{"formula": "antiperovskite CdCNi3", "xc": "DFT-PBEsol", "N(E) within ~0.2 eV of E_F [states/eV per atom]": 0.845}
{"formula": "Na1 S1", "sg": "Pm-3m", "xc": "DFT-PBE", "N(E) within ~0.2 eV of E_F [states/eV per atom]": 0.935, "Fermi velocity averaged over the Fermi surface [10⁵ m/s]": 4.789, "ΔE (vs. P-62m phase) [meV/atom]": 378.6}
{"formula": "Al1 Ga1", "sg": "R-3m", "case": "+3% shear deformation between [1-100] and [0001]", "xc": "DFT-PBEsol", "N(E) within ~0.2 eV of E_F [states/eV per atom]": 0.413, "Fermi velocity averaged over the Fermi surface [10⁵ m/s]": 14.08, "E_strain [meV/atom]": 0.265, "shearing stress [GPa]": 0.118}
{"formula": "CoNi3Si4", "sg": "R3", "case": "-1% uniaxial strain along [0001]", "xc": "DFT (r2SCAN)", "N(E) within ~0.2 eV of E_F [states/eV per atom]": 0.233, "E_strain [meV/atom]": 0.824, "stress along the uniaxial loading direction (positive for tension) [GPa]": -2.544}
{"formula": "InAlO3", "sg": "Pm-3m", "xc": "DFT (LDA)", "N(E) within ~0.2 eV of E_F [states/eV per atom]": 0.258}
{"formula": "Ca1 Cu2 Pb1 Se4", "sg": "I-4", "xc": "SCAN", "remark": "doubtful", "N(E) within ~0.2 eV of E_F [states/eV per atom]": 0.286}
{"formula": "Ca2 Fe1 Mo1 Si2", "sg": "P-4m2", "case": "pressurized to 3 GPa", "xc": "DFT-PBE", "N(E) within ~0.2 eV of E_F [states/eV per atom]": 0.614, "spin polarisation of the electronic states near the Fermi level [%]": 34.61, "maximum site-projected spin moment [μB]": 2.284}
{"formula": "Li2 Pb1 Rb1 Se4", "sg": "I4mm", "xc": "DFT-PBEsol", "remark": "doubtful", "N(E) within ~0.2 eV of E_F [states/eV per atom]": 0.220}
{"formula": "Ba1 O2 Sr1", "sg": "R-3m", "xc": "DFT-PBEsol", "N(E) within ~0.2 eV of E_F [states/eV per atom]": 0.695, "Fermi velocity averaged over the Fermi surface [10⁵ m/s]": 1.842}
{"formula": "CsCl-type CoAl", "case": "pressurized to 6 GPa", "xc": "DFT-PBE", "N(E) within ~0.2 eV of E_F [states/eV per atom]": 0.405, "Fermi velocity averaged over the Fermi surface [10⁵ m/s]": 2.916}
{"formula": "InGaNAs", "sg": "Pm", "case": "+1% uniaxial strain along [010]", "xc": "DFT-PBEsol", "N(E) within ~0.2 eV of E_F [states/eV per atom]": 0.099, "E_strain [meV/atom]": 0.528, "stress along the uniaxial loading direction (positive for tension) [GPa]": 1.024}
{"formula": "C1 Mo1 N1 Nb1", "sg": "P3m1", "case": "uniaxial strain ∥ [0001]: +1%", "xc": "DFT-PBE", "N(E) within ~0.2 eV of E_F [states/eV per atom]": 0.366, "Fermi velocity averaged over the Fermi surface [10⁵ m/s]": 3.215}